Calculated properties

- noncrystalline SiO2 surface with 4.1 OH per 100 Å², etch step (*O)3SiF + PF5(g) → (*O)2SiF2 + *OPF4 (PF5 breaking the Si-O back bond), fourfold-coordinated Si, initially 1.58 Å from F and 1.60/1.61/1.63 Å from its O neighbors, 1.60 Å bond dissociates, 1.45 nm² simulation cell: r2SCAN+rVV10 (remark: not checked against measurements; one patch of a glass that a learned potential made; one site of one small amorphous model; the reference surface relaxed to a lower form; the surface is metastable, as it has a lower form) adsorption energy of the pre-reaction complex (negative if exothermic) -0.46 eV, product energy minus the sum of the isolated reactant energies 0.02 eV, reaction energy ΔE at the best site identified (product minus isolated reactants) -1.58 eV